rev-vdW-DF2//r2SCAN+rVV10 predicts that a neutral Mg atom on Ga's site in clean GaN(10-10) with its in-plane lattice constants changed by −3.0% (1.24 nm² surface cell) (remark: r2SCAN+rVV10 missed its lab check) has a surface segregation energy referenced to layer 6, negative if favored of -0.84 eV, a ΔE<sub>seg</sub>(L6→L2), negative for favourable segregation of 0.06 eV, a ΔE<sub>seg</sub>(L6→L3), negative for favourable segregation of -0.29 eV and an energy change on moving the atom from the sixth to the fourth layer of -0.03 eV. r2SCAN+rVV10 predicts that the reaction [C2H3O2]* + MoF6 → F* + [C2H3O2]MoF5* at a full inhibitor layer of acetic acid (bound by AcOH → C2H3O2* + ½ H2; 5.6 per nm²), less one molecule per cell, on bare TiN(100) surface (1.78 nm² supercell) (remark: not checked against measurements) has an energy of the transition state with respect to the separated reactants of -1.86 eV and a reaction barrier from the adsorbed state of 2.09 eV. r2SCAN+rVV10 predicts that Cu(111) under a methylated silica monolayer that faces it with 4 hydroxyl groups per Si8O12 cell (a stand-in for low-k material) (remark: not checked against measurements; an idealized interface) has a work of adhesion of 0.297 J/m^2. r2SCAN+rVV10//rev-vdW-DF2 predicts that the dissociation of BH<sub>2</sub>OCH(CH<sub>2</sub>N(CH<sub>3</sub>)<sub>2</sub>)(CH<sub>3</sub>)* into dmap* and BH<sub>2</sub>* on the Cu(111) surface (dmap: 1-dimethylamino-2-propoxide) (remark: the same calculation in rev-vdW-DF2 missed its lab check) has a forward activation barrier from the adsorbed reactant of 1.07 eV and a transition-state energy referenced to the vapor-phase reactant of 0.01 eV. r2SCAN predicts that interstitial H (charge 0; as H on metal; nearest metals Zn at 1.7 Å, In at 2.4 Å, Zn at 2.7 Å, Zn at 3.0 Å and Zn at 3.8 Å) in amorphous InGaZnO4 of low density (5.53 g/cm³) (remark: not checked against measurements; a learned potential made the glass; the structure isn't a minimum in HSE06; this form is never the stable one in HSE06) has an rms EPR linewidth ΔB<sub>rms</sub> (whole pattern, In, Ga and H hyperfine structure) of 19.6 mT, a second-moment width √M<sub>2</sub> of the full In, Ga and H ESR hyperfine envelope omitting the nucleus with the largest share of M<sub>2</sub> of 12.8 mT and a normalized participation ratio of the spin density (~170-atom cell) of 0.038. transition-state theory on rev-vdW-DF2//r2SCAN+rVV10 gives the reaction Ru(EtCp)2 → Ru(EtCp)* + EtCp* (Ru(EtCp)2 = bis(ethylcyclopentadienyl)ruthenium) at a full inhibitor layer of butanal (bound by butanal → C4H7O* + ½ H2; 4.0 per nm²) on clean W(110) (1.48 nm² slab cell, gas phase at 10 Pa) (remark: not checked against measurements; from a constrained structure, not a true saddle; the final products' energy is unknown; the inhibitors move aside, over an unknown barrier; with estimated vibrations) a log₁₀ of the net reaction rate per surface site (s⁻¹) at 150 °C, side reactions ignored of -61.8, a log₁₀ of the net reaction rate per surface site (s⁻¹) at 250 °C, side reactions ignored of -50.3 and a log₁₀ of the net reaction rate per surface site (s⁻¹) at 350 °C, side reactions ignored of -42.5. r2SCAN+rVV10 gives the reaction O-H* + Ru(EtCp)(dmpd) → O-Ru(EtCp)* + Hdmpd (Ru(EtCp)(dmpd) = (2,4-dimethylpentadienyl)(ethylcyclopentadienyl)ruthenium) at a full inhibitor layer of acetic acid (bound by AcOH + OH* → C2H3O2* + H2O; 0.7 per nm²) on methylated amorphous SiO<sub>2</sub> as a model for SiOCH, with 2.8 Si–CH<sub>3</sub> nm⁻² and 1.4 OH nm⁻² (1.45 nm² supercell) (remark: one patch of a glass that a learned potential made; the slab may have a lower form) a q<sub>Bader</sub> of the reacting O atom at the transition state of -1.43 e, a q<sub>Bader</sub> of the reacting H atom at the transition state of 0.47 e, a q<sub>Bader</sub> of the reacting Ru atom at the transition state of 0.81 e and a q<sub>Bader</sub> of the reacting C atom at the transition state of -0.18 e. r2SCAN+rVV10 gives a freestanding anatase (I41/amd) TiO<sub>2</sub> (112) slab with 6 cation layers (with 1 adsorbed HF per face in a 29 Å² surface unit cell) (remark: not checked against measurements) a cation interlayer distance d_1,2, counted from the surface and averaged over the two sides of the slab of 2.311 angstrom, a cation interlayer distance d_2,3, counted from the surface and averaged over the two sides of the slab of 2.327 angstrom and a cation interlayer distance d_3,4, counted from the surface and averaged over the two sides of the slab of 2.321 angstrom. optB88-vdW//rev-vdW-DF2 predicts that the reaction Ru(PhEt)(chd)* + O* → Ru(cyclo[CH2CHCHCHCHCH])(PhEt)* + OH* on Ru(10-15) (PhEt: ethylbenzene, chd: 1,3-cyclohexadiene) (remark: this method puts whole depositions too far uphill; a bond is so stretched that an adsorbate may be little more than its pieces) has a reaction energy relative to isolated adsorbed species, without coadsorbate interactions of 0.05 eV. HSE06 gives the Be<sub>Si</sub> defect in diamond cubic Si (defect charge -1, electron spin 1/2, point symmetry close to C_3v) (remark: probably depends on the cell's size) an integrated spin density summed over all Be sites of 0.12 electrons and an integrated spin density summed over all Si sites of 0.88 electrons. ωB97M-V//ωB97X-D3(BJ) gives gaseous ZrF4(PMe3) (name: tetrafluoro(trimethylphosphine)zirconium) (remark: not checked against measurements) a vertical ionisation energy (VIE) of 9.87 eV and an adiabatic IE of 8.45 eV. r2SCAN gives an O vacancy near the interface of amorphous HfO2 on amorphous InGaZnO4 (6.4 Å into the amorphous InGaZnO4 from interface 1, at a site bonded to 1 Ga + 2 In + 1 Zn, Fermi level at the VBM of amorphous InGaZnO4, against O2 molecules) (remark: one site in one model; the defect moves or rebonds away from this site; not converged with the cell's size; a lower structure may be missing; not checked against measurements) a formation energy, charge state +2 of -0.42 eV. PBEsol predicts that LiTaO3 [R3c] (LiNbO3-type structure, in compression along [0001], other stresses relaxed) has a true stress in compression at 0.8% strain of 1.78 GPa, a true stress in compression at 2% strain of 4.44 GPa, a true stress in compression at 4% strain of 8.87 GPa, a true stress in compression at 6% strain of 13.3 GPa, a true stress in compression at 8% strain of 17.6 GPa and a true stress in compression at 10% strain of 22.1 GPa. ωB97M-V//ωB97X-D3(BJ) predicts that the insertion channel of the gas-phase SiF<sub>2</sub> + TaBr<sub>5</sub> reaction leading to Ta(SiBrF<sub>2</sub>)Br<sub>4</sub> (remark: this method missed its lab check on transition metals' reaction enthalpies) has a ΔH<sub>rxn</sub> at 298 K of -104.9 kJ mol⁻¹, a reaction Gibbs free energy (T = 100 °C, p = 1 bar) of -40.5 kJ mol⁻¹, a reaction Gibbs free energy (T = 200 °C, p = 1 bar) of -22.6 kJ mol⁻¹, a reaction Gibbs free energy (T = 300 °C, p = 1 bar) of -4.7 kJ mol⁻¹ and a reaction Gibbs free energy (T = 400 °C, p = 1 bar) of 13.0 kJ mol⁻¹. G0W0@r2SCAN + r2SCAN relaxation energies gives the As<sub>Si</sub> defect in sinoite (Si<sub>2</sub>ON<sub>2</sub>) (remark: an unsure finite-size correction; the host's gap may be too narrow; not converged with the cell's size; not checked against measurements) an ε(-/3-) − E<sub>v</sub> of 6.28 eV. r2SCAN+rVV10 gives antipolar orthorhombic HfO<sub>2</sub> (space group Pbca) with an anion-site N fraction of 9.38% and a compensating O-site vacancy fraction of 4.69% (Hf<sub>32</sub>O<sub>55</sub>N<sub>6</sub> supercell, zero stress) an ECN of Hf of 6.6, a mean Hf bond length of 2.137 angstrom, an ECN of O of 3.5, a mean O bond length of 2.133 angstrom, an ECN of N of 3.8 and a mean N bond length of 2.168 angstrom.